DFT results

[r2SCAN] beta-Mn-type Co2Mo3N: bulk modulus B0 = 279 GPa